Computed values

[rMGGAC] H4SnNCl3 (R3), on the lattice of H4SnNBr3: calculated Eg^dir = 3.798 eV